{"compound": "unsupported 5-cation-layer Hf0.5Zr0.5O2 (111) slab cleaved from the monoclinic P21/c phase", "system": "Hf and Zr in alternate planes, with 4 × (O replaced by NH) on each face per 49 Å² cell", "method": "r2SCAN+rVV10", "remark": "not checked against measurements", "in-plane surface stress τ in the direction of the 7.29 Å cell vector (positive in tension) [N/m]": 3.06, "τ⊥ (surface stress normal to the 7.29 Å cell edge, tension positive) [N/m]": 1.02, "surface shear stress magnitude along the 7.29 Å cell vector [N/m]": 1.19}